DFT results

When an O atom (bonded to 2 In, 1 Ga and 1 Zn; 3.51 Å from the defect) at an O vacancy (charge 0; the missing O was bonded to 2 In and 1 Ga; nearest metals Ga at 1.9 Å, In at 1.9 Å, In at 2.4 Å, Zn at 3.3 Å and Zn at 3.4 Å) in low-density amorphous InGaZnO4 (4.75 g/cm³) is calculated with r2SCAN (remark: not checked against measurements; a learned potential made the glass; the structure isn't a minimum in HSE06; with the core hole its sign may differ), the initial-state O 1s binding-energy shift (relative to its element's mean in the defect-free film) is 0.56 eV and the initial-state O 1s binding-energy shift (relative to the same atom without the defect) is 0.42 eV.